DFT results

Q: What does r²SCAN give for the point defect Ti_Sn in A15 Mo3Sn (1/8 substitution)?
A: The lattice constant a is 5.086 Å, the avg. dopant–NN distance (12 neighbors) is 2.803 Å and the change in average atomic volume is -0.420 %.

Q: What does GGA-PBEsol give for a neutral Co-on-Fe antisite in Fe2Co3 (I4/mmm) (25-atom cell)?
A: The average outward displacement of the defect's nearest neighbors is 0.018 Å and the maximum host-atom displacement Δr_max is 0.041 Å.

Task: estimate the GGA-PBEsol result for the neutral point defect As_Al (site 1 of 2) in Ga6Al2P3As5 (Pm) (32-atom supercell).
Answer: theoretical energy gap between occupied and unoccupied states 0.000 eV

Task: estimate the HISS result for the (010) face of cobalt phosphoselenide (Pca21) (11.1 Å slab).
Answer: theoretical direct gap E_g,dir 2.005 eV

Q: What does AM05 give for the (010) face of CsMgInAs2 (C2/m) (8.8 Å slab)?
A: The ionization energy is 3.42 eV.

Task: estimate the r2SCAN+D3(BJ)-ATM result for the (100) face of K2CaBr4 (C2/m) (6.1 Å slab).
Answer: ionization energy 6.27 eV

Task: estimate the HSE result for the (110) face of ordered Ba0.5Ca0.5 (P4/nmm) (9.9 Å slab).
Answer: WF 2.43 eV

Q: What does DFT-LDA give for a two-dimensional (2D) nanosheet of nickel(II) telluride (R3m) (3L)?
A: The WF is 4.78 eV.

Task: estimate the r2SCAN+rVV10 result for the point defect Ra_Cs in Cs2NaFeBr6 (I4/mmm) (1/6 substitution) (remark: not the ground state).
Answer: total magnetic moment per cell 14 μB and largest on-site spin moment 3.977 μB

Q: What does PET-OMat-S (machine-learned potential) give for Ca6SeTe5 (C2/m)?
A: The heat of formation is -1.71 eV/atom.

Task: estimate the PET-OMat-S (machine-learned potential) result for Ca2LaAg2Ge2 (R-3m).
Answer: lowest optical phonon frequency at Γ (imaginary shown as negative) 54.95 cm^-1

Task: estimate the HISS result for the (110) surface of Heusler HfPd2Sn (Fm-3m) (9.2 Å film) (remark: doubtful: it includes the strain energy of another functional's geometry).
Answer: specific surface energy 1.54 J/m2

Q: What does HSE give for the point defect Hg_Ga (site 3 of 3) in Ga7P3As4 (R3) (1/14 substitution)?
A: The theoretical widest band gap in the vicinity of the Fermi level is 1.562 eV and the theoretical energy gap between occupied and unoccupied states is 0.000 eV.

Task: estimate the GGA-PBEsol result for La2Ni2Pd4B (I4/mmm).
Answer: average volume per atom 16.0 Å³/atom

Task: estimate the GGA-PBEsol result for the (100) face of Nb4Pt (Fmmm) (5.2 Å slab).
Answer: WF 3.98 eV

Task: estimate the HSE result for the (010) face of BaYCuSe3 (P21/m) (4.1 Å slab).
Answer: theoretical band-gap energy 2.93 eV

Q: What does GGA-PBEsol give for the point defect W_V in KVCl6 (F-43m) (1/4 substitution) (remark: doubtful)?
A: The substitution energy E_sub is 0.24 eV.

Q: What does DFT-LDA give for the (001) face of silver nickelate (C2/c) (5.0 Å slab)?
A: The net magnetic moment μ is 0.24 μB/atom.

Task: estimate the GGA-PBEsol result for the point defect In_As in cadmium diarsenide (I4122) (1/16 substitution) (remark: doubtful).
Answer: total magnetic moment per cell 0.238 μB and largest on-site spin moment 0.024 μB

Task: estimate the TM result for Zr6V5BiC2 (R3m) (middle dopant–dopant configuration) (remark: doubtful: it includes the strain energy of another functional's geometry).
Answer: pair interaction energy E_int (negative values indicate attraction) 0.064 eV

Task: estimate the GGA-PBEsol result for Mo substituting for W in ZrWCoSi2 (I-4m2) (1 in 5).
Answer: electronic DOS in a window of about ±0.4 eV centered on the Fermi energy 0.883 states/eV per atom, spin polarization around the Fermi energy -17.99 %, total magnetic moment per cell 5.573 μB and largest on-site spin moment 0.862 μB

Task: estimate the r2SCAN+rVV10 result for a two-dimensional (2D) nanosheet of ScInS3 (Cmc21) (2L).
Answer: electron affinity χ 4.45 eV

Task: estimate the SCAN+rVV10 result for the point defect Ag_Pd (site 1 of 7) in Pd14ZnAs (Amm2) (1/28 substitution).
Answer: electronic DOS in a window of about ±0.4 eV centered on the Fermi energy 1.000 states/eV per atom

Q: What does HSE give for the point defect Mo_Pt in platinum monosulfide (P42/mmc) (1/16 substitution) (remark: doubtful: the cell's symmetry or starting geometry may have kept it from a lower structure)?
A: The theoretical widest band gap in the vicinity of the Fermi level is 0.423 eV, the theoretical energy gap between occupied and unoccupied states is 0.423 eV, the total magnetic moment per cell is 0.000 μB and the largest on-site spin moment is 0.002 μB.
Measurements on undoped PtS (P42/mmc) find an optical gap of 0.8 eV (300 K, direct).